Crystal	Space group	Theory	Remark	Result
Ba3Fe2CuO8	Pmmm	HSE06	-	calculated band gap 0.00 eV
CuHg2AlSe4	I-42m	HSE06	doubtful: it includes the strain energy of another functional's geometry	ΔE_f -0.55 eV per atom